transition-state theory on optB88-vdW//r2SCAN+rVV10 gives trimethylaluminium adsorbed on a full inhibitor layer of butanethiol (bound by BuSH → C4H9S* + ½ H2; 5.7 per nm²) on bare Ru(0001) (1.57 nm² cell) (remark: not checked against measurements; with estimated vibrations) an Arrhenius E_des for intact molecular desorption at 250 °C of 0.40 eV, a log10(k_des/s⁻¹) for molecular desorption at 150 °C of 11.1, a log10(k_des/s⁻¹) for molecular desorption at 250 °C of 12.0 and a log10(k_des/s⁻¹) for molecular desorption at 350 °C of 12.6.

r2SCAN ΔSCF gives Li on Zn's site next to Mg on Zn's site in InGaZnO4 (P2/m) (Ga and Zn ordered in rows, charge -1, atom: Li with 5 O at 1.95 to 2.45 Å, part of the defect) (remark: such values missed their lab check, which had only other elements) a Li 1s XPS chemical shift vs. Li on the Zn site (q = -1) of 0.03 eV, an initial-state term of ΔEB(Li 1s) (reference: Li on the Zn site, defect charge -1) of 0.03 eV and a final-state screening term in ΔEB(Li 1s) relative to Li_Zn(q = -1) of 0.00 eV.

r2SCAN + T-matrix and Boltzmann transport gives a cobalt dopant on an aluminum site in wurtzite aluminum nitride (charge -1, 3 unpaired electrons, no free-carrier scattering, 1e20 defects/cm³) (remark: this method missed its lab check on dopants that give free carriers; the defect's scattering is probably a little low; leaves out scattering by the defect's spin or reorientation) a κ_lat perpendicular to c at 300 K of 170 W/m-K and a κph(300 K) along c of 165 W/m-K.

G0W0@r2SCAN + r2SCAN relaxation energies gives Ru on Ga's site in zinc-blende GaP (F-43m) (remark: less sure for a partly filled d or f shell; not converged with the cell's size; not checked against measurements) a (1+/0) level relative to the valence band maximum of 0.91 eV and a (0/1-) level relative to the valence band maximum of 1.59 eV.

r²SCAN predicts that In at the coincidence interface of Cu(111) with O-terminated α-quartz SiO2(0001) (substituting on the most compressed Cu site, one solute atom per 0.66 nm², matched at 4:1 surface cells, rotated by 0°, SiO2 strained by 2.8% and 2.8%) (remark: not checked against measurements; an idealized interface, with no sites tried inside the SiO2) has an energy change on moving the solute from a substitutional site in bulk Cu to the segregation site of 0.16 eV.

RPBE-D3//r2SCAN+rVV10 predicts that NF2 on hydroxylated α-Al2O3(0001) with 15.3 bridging OH per nm² (coverage 0.73 per nm², intact) (remark: not checked against measurements) has an adsorption energy, negative when adsorption is favourable of -0.18 eV.

HSE06 on r2SCAN geometries predicts that a Zn atom (bonded to 4 O at 1.89 to 2.00 Å) in amorphous In-Ga-Zn-O (In:Ga:Zn = 1:1:2) (defect-free, quenched sample 3) (remark: such values missed their lab check; a learned potential made the glass; the sign means little, as η is near 1) has a ⁶⁷Zn quadrupolar coupling constant C_Q of 15.3 MHz.

r2SCAN+rVV10 predicts that the band of the rock of CH3 bonded to N (mixed with the antisymmetric deformation of CH3 bonded to N; N-C stretch of CH3 bonded to N; the highest in wavenumber of 3 such; one mode per cell) at the reacting site after the step O-Hf(C5H5)(NMe2)2* → O-HfH(C5H5)(NMe2)* + MeN=CH2 (earlier: HfCp(NMe2)3 binds at O-H and loses NMe2 as HNMe2) on α-cristobalite SiO2(101) surface with 4.9 single silanol groups per nm² (1.6 nm² cell) (remark: the product may have lower forms) has a proportion of the band due to the named motion of 53 %.

HSE06 on r2SCAN geometries gives the silicon recoil atom in ordered Si0.5Ge0.5 (F-43m) (bonded to 4 Ge, 144-atom cell at 0 K, kicked about 3° off [100], 53° from pointing at a bonded neighbour, on a line that passes 1.8 Å from the Ge atom 4.2 Å ahead, one trajectory after a recoil of 18.8 eV) (remark: not checked against measurements) a highest potential energy of any trajectory frame, referenced to the ideal crystal of 16.22 eV.

a mean-field microkinetic model on rev-vdW-DF2 (worse than guessing on published processes) gives Mo(110) surface under thermal ALD of Mo with Mo(CH2CHCHCH2)3, O2 and H2 supplied in turn (doses: 10 Pa for 2 s then 100 Pa for 10 s then 100 Pa for 10 s, with 5 s purges) (remark: this model missed its lab check; depends on steps whose barriers are unknown; the precursor already loosens a ligand as it lands; the model has no sink for the precursor's carbon, so any that stays limits growth; saturation is unsure, as dense layers rebuild the surface; no growth of Mo, with solid MoO2 favoured; that may be false, as this functional puts deposition too far uphill) a net per-cycle Mo growth at 100 °C of 0.00 atoms/nm² and a net per-cycle Mo growth at 200 °C of 0.00 atoms/nm².

r2SCAN+rVV10 gives a free-standing (101) slab of tetragonal (P42/nmc) HfO2 with 6 cation layers (indexed on a 3.6 × 3.6 × 5.2 Å cell, bare) (remark: not checked against measurements; the k-mesh can miss a band edge) an ionization energy averaged over both surfaces of 7.16 eV, an E_vac − E_CBM averaged over both faces of 2.40 eV and a calculated energy band gap (counting any surface states) of 4.76 eV.

HSE06 on r2SCAN geometries predicts that an O atom (bonded to 3 In at 2.09 to 2.22 Å) in amorphous In-Ga-Zn-O (In:Ga:Zn = 2:1:1) (defect-free, quenched sample 5) (remark: such values missed their lab check; a learned potential made the glass) has a nuclear quadrupole coupling constant C_Q of ¹⁷O of 4.00 MHz.

B3LYP-D4/C-PCM predicts that the second transition state in the aqueous cleavage of the Si-Si bond of Si(OH)2-Si on an edge of a ten-atom cage cut from silicon and capped with H, as on a (100) face (a cluster model of silicon) by HF2⁻ (3 further explicit waters, etchant at 1 mol/L, associative path; at this point: Si-Si breaks) has a Si–Si distance to the leaving group of 2.986 Å and a modulus of the imaginary frequency ωi of 48 cm^-1.

r2SCAN-D4/SMD//B3LYP-D4 gives aqueous-phase scission of the silicon–oxygen bond in Si(OH)3-OSi(OH)F2 (a molecular model for SiO2) by the HF2⁻ ion (3 further explicit waters, etchant at 1 mol/L, associative path) (remark: this method missed its lab check; the change with temperature is unreliable) a log10 of the Eyring rate constant per bond (s⁻¹) at 80 °C and 1 M etchant of 7.2.

ωB97M-V//ωB97X-D3(BJ) predicts that the process e⁻ + AlCl2(NiPr2) → AlCl2 + NiPr2⁻ (dissociative attachment, gas phase) (remark: not checked against measurements) has a thermochemical reaction threshold ΔE(0 K) of 3.27 eV.

r2SCAN+rVV10//rev-vdW-DF2 predicts that SiH2N(C(CH3)(NCH(CH3)2))(CH(CH3)2) adsorbed on the Si-terminated CoSi2(111) surface (remark: the same calculation in rev-vdW-DF2 missed its lab check) has a ΔEf [CH4(g)/NH3(g)/SiH4(g)/H2(g) reference] of 5.01 eV.

r2SCAN+rVV10 gives the etch step (*Si)2(*SiH)Si(OH) + H2O(g) + H2O(g) → (*Si)2Si(OH)2 + *SiH2 + H2O(g) (H2O breaking the Si-Si dimer bond, with a second H2O as the proton's relay) on mono-H-terminated Si(100)-(2×1) (one H bonded to each dimer atom) (1.18 nm² cell) a lower limit of the imaginary vibrational frequency at the transition state of 166 cm^-1.

B2GP-PLYP-D3(BJ)//ωB97X-D3(BJ) gives gaseous C2F5COF (name: pentafluoropropionyl fluoride) a vertical ionization energy of 12.98 eV, an adiabatic ionisation potential (AIP) of 12.15 eV and an AEA of 0.66 eV.

transition-state theory on r2SCAN+rVV10 gives the reaction HfCp(NMe2)3 → Hf(C5H5)(NMe2)2* + NMe2* (HfCp(NMe2)3 = (cyclopentadienyl)tris(dimethylamido)hafnium) at a full inhibitor layer of ethanol (bound by EtOH → C2H5O* + ½ H2; 4.7 per nm²), less one molecule per cell, on clean (111) surface of copper (1.48 nm² cell, gas at 10 Pa) (remark: not checked against measurements; a product has no bond to the surface, and might desorb; an unconfirmed saddle; includes a rearrangement of the surface; the inhibitors move aside, over an unknown barrier; the product can fall back, so it assumes a further step that takes 1 s; with estimated vibrations) a log10 of the site-normalised net rate (s⁻¹) at 150 °C, parallel reactions not considered of -6.4, a log10 of the site-normalised net rate (s⁻¹) at 250 °C, parallel reactions not considered of -8.5 and a log10 of the site-normalised net rate (s⁻¹) at 350 °C, parallel reactions not considered of -9.9.

ωB97M-V/SMD//B3LYP-D4 gives the aqueous cleavage of the Si-N bond of Si(NH2)2(OH)-NHSiH3 (a cluster model of silicon nitride) by NH2OH (by its O) (3 further explicit waters, etchant at 1 mol/L, associative path) (remark: this method missed its lab check) an electronic energy of the third intermediate (an adduct) with respect to the isolated reactants of -40.2 kJ mol⁻¹, a ΔEel(separated reactants → TS4, Si–N scission) of -27.8 kJ mol⁻¹ and a ΔE_elec of the product complex vs. separated reactants of -95.8 kJ mol⁻¹.

HSE06-D3(BJ)//r2SCAN+rVV10 gives the reaction N-H* + TaCl5 → N-TaCl4* + HCl on amorphous Si3N4 surface with 4.3 NH2 nm⁻² and 4.3 NH nm⁻² (1.16 nm² cell) (remark: r2SCAN+rVV10 missed its lab check on barriers; includes a surface proton's move; its edge-sharing tetrahedra may be unusually reactive; one patch of a glass that a learned potential made; the slab has a lower form) an activation barrier relative to the adsorbed state of 1.04 eV.

ωB97M-V//ωB97X-D3(BJ) gives the Mo(OH)⁺ + F + 2e⁻ channel in electron ionization of gaseous MoF(OH) (remark: not checked against measurements) a thermochemical reaction threshold ΔE(0 K) of 12.80 eV.

r2SCAN+rVV10 gives Ca-Ta co-doped wurtzite AlN with 33.3% Ca and 16.7% Ta on the cation sites (stress-free, one quasi-random Al24Ca16Ta8N48 cell) (remark: this method missed its lab check; functionals disagree widely) an electromechanical coupling factor kt² of 21.7 %.

r²SCAN gives a complex of a lithium dopant on a zinc site and an aluminum dopant on a zinc site in wurtzite zinc(II) oxide (charge 0) (remark: such values missed their lab check, which had only other elements) a Zn 2p ΔBE (initial state, defective minus perfect crystal, 2-atom average at 2.7 Å from the defect center) of 0.06 eV, a Zn 2p EB(defective) − EB(pristine) in the initial-state picture for an atom 2.8 Å from the defect centre of 0.04 eV, an initial-state Zn 2p BE shift vs. pristine bulk (one atom at 4.0 Å from the defect center, lower-valued of 2 distinct environments there) of -0.19 eV, an initial-state Zn 2p core-level binding energy shift relative to the pristine crystal for an atom 4.0 Å from the defect center (higher value of 2 inequivalent site types at that distance) of 0.22 eV, a Zn 2p EB(defective) − EB(pristine) in the initial-state picture for an atom 4.3 Å from the defect centre of 0.24 eV and a Zn 2p ΔBE (initial state, defective minus perfect crystal, 2-atom average at 4.6 Å from the defect center) of -0.20 eV.

optB88-vdW//rev-vdW-DF2 gives CH2N* → HCN* + H* on the Si-terminated Mo3Si(110) surface (remark: not checked against measurements) a ΔEr (each adsorbed species calculated separately) of 0.71 eV.

r²SCAN predicts that a peroxide defect (q = +2) formed by hole self-trapping in amorphous Ga-Zn oxide with Ga:Zn = 1:5 (remark: a learned potential made the glass; not checked against measurements, and a related check on crystals missed) has a site-to-site spread (1σ) in the +2/0 transition level for sites at the top of the valence band of 0.13 eV and a standard deviation σ of the height of the (+2/0) defect transition level above the valence band edge, over sites at the VB top of 0.13 eV.

B3LYP-D4/C-PCM predicts that the first transition state in the aqueous cleavage of the Si-O bond of Si(OSiH3)2Cl-OSiH3 (a cluster model of SiO2) by HF (3 further explicit waters, etchant at 1 mol/L, associative path; at this point: Si-F forms and 2 H transfers) has a silicon–oxygen separation along the bond to the leaving group of 1.618 Å, a modulus of the imaginary frequency ωi of 209 cm^-1, a length of the forming Si–F bond of 2.215 Å and a ∠(forming bond, bond to LG) of 81 degrees.

r²SCAN gives BaPd4B (Pnma) (r2SCAN structure, axes b < a < c) a ballistic conductance per unit area across the (111) plane of 0.266 ×10¹⁵ S/m².

optB88-vdW//r2SCAN+rVV10 gives the reaction HfCp(NMe2)3 → C11H22HfN3* + H* (by C-H scission; HfCp(NMe2)3 = (cyclopentadienyl)tris(dimethylamido)hafnium) at a full inhibitor layer of aniline (bound by aniline → C6H6N* + ½ H2; 2.0 per nm²), less one molecule per cell, on clean (110) surface of tungsten (1.48 nm² cell) (remark: not checked against measurements; an unconfirmed saddle) an apparent activation energy relative to the separated reactants of -1.20 eV, an activation barrier relative to the adsorbed state of 0.72 eV and a TS energy on the inhibited surface relative to that on the uninhibited surface, each at its best site of 1.32 eV.

DFT-LDA predicts that polar orthorhombic (Pca21) Hf0.5Zr0.5O2 with Mg on 3.12% of the cation sites and compensating vacancies on 1.56% of the O sites ((001) film at -3% biaxial strain, one quasi-random Zr16Hf15MgO63 cell) (remark: not checked against measurements) has a mean static k value at fixed strain of 21.9, a low-frequency dielectric constant along the growth direction at constant strain of 25.1, a direction-averaged optical permittivity of 5.28, a static relative permittivity εr along the long axis a at constant strain of 18.5, a clamped static relative permittivity along b of 22.2 and an εc at fixed strain (static, polar axis) of 25.1.

CCSD(T)//ωB97X-D3(BJ) gives gaseous SiH2(NHMe2) (name: (dimethylamine)dihydridosilicon) (remark: not checked against measurements; the ion is at best metastable; a dipole-bound anion wouldn't show in this basis) an adiabatic electron affinity EA_ad (anion fragments into a weakly bound complex) of -0.01 eV.

rev-vdW-DF2 gives solid Gd(iPr-guan)3 (molecular crystal, space group P-1, 2 formula units per primitive cell) an average length of the Gd–N bonds of 2.412 Å, a closest intermolecular H···H contact of 2.18 Å, an intermolecular d_min(C···H) of 2.76 Å and a closest intermolecular C···C contact of 3.50 Å.